Calculated properties

Si₀.₅Ge₀.₅(100) p(2×2), clean, with buckled (asymmetric) dimers, etch step (*Ge)(*Si)(*SiI)GeI → (*Ge)(*Si)GeI2 + *Si (I moving from its neighbour; once the site has reacted with 1 I2), in-plane cell area of 1.22 nm² by r2SCAN+rVV10 (remark: one random arrangement of the alloy; other bonds change too; the saddle covers only a later part of the step) → Ge-I distance at the transition state (a bond that the reaction forms) 2.62 Å, scissile Si–I bond length in the transition structure 3.23 Å